Q: What does r²SCAN+rVV10+SOC give for Ti3Pt2PdCu2Al [Amm2] (remark: doubtful: it includes the strain energy of another functional's geometry)?
A: The formation energy is -0.65 eV/atom.

Task: estimate the DFT-PBEsol result for AgAlGeSe2S2 [C2].
Answer: formation energy -0.51 eV/atom

Task: estimate the PET-OMat-S+D3(BJ) (machine-learned potential) result for Cs2Na2HgP2 [R-3m].
Answer: formation energy -0.29 eV/atom

Task: estimate the DFT-PBEsol result for Au4CuGaAs [P4/mmm].
Answer: formation energy 0.01 eV/atom